[HSE06-D3(BJ)//r2SCAN+rVV10 with a ωB97M-V cluster correction] amorphous SiO2 with 4.1 OH per nm², reaction (O)2SiHCl* + H2O → (O)2SiH(OH)* + HCl (co-reactant's ligand exchange; following O-H* + SiHCl3 → O-SiHCl2* + HCl and then O-H* + O-SiHCl2* → (O)2SiHCl* + HCl; the grafted Si is bonded to two O of the surface), 1.45 nm² cell (remark: r2SCAN+rVV10 missed its lab check on barriers; one patch of a glass that a learned potential made; the saddle may be that of another motion): ΔE‡ relative to the adsorbed reactants = 0.82 eV, transition state energy ETS referenced to the non-interacting reactants = 0.27 eV, reverse activation energy relative to the adsorbed products = 0.73 eV